Computed values

| crystal | space group | system | method | result |
|---|---|---|---|---|
| T′-La2CuO4 | - | (100) in-plane biaxial strain of -0.75% | PBEsol | lowest optical phonon frequency at Γ (imaginary shown as negative) 124.6 cm⁻¹ |
| SiC | P3m1, No. 156 | - | GFN1-xTB (tight binding) | lowest optical phonon frequency at Γ (imaginary shown as negative) 145.1 cm⁻¹ |
| BaMg2P2 | I4/mmm | - | r2SCAN | lowest optical phonon frequency at Γ (imaginary shown as negative) 57.22 cm⁻¹; mean κ_lat (T = 300 K) 4.213 W m⁻¹ K⁻¹; lattice contribution to the thermal conductivity normal to the c axis at 300 K 5.310 W m⁻¹ K⁻¹; mean phonon thermal conductivity κph at 300 K, excluding phonon-isotope scattering 4.322 W m⁻¹ K⁻¹ |
| BaNa2HfSe3S | Cm, No. 8 | - | PBEsol | lowest optical phonon frequency at Γ (imaginary shown as negative) 48.10 cm⁻¹; orientationally averaged electronic relative permittivity εr,∞ 5.611; long-wavelength refractive index n∞ averaged over polarisation directions 2.369 |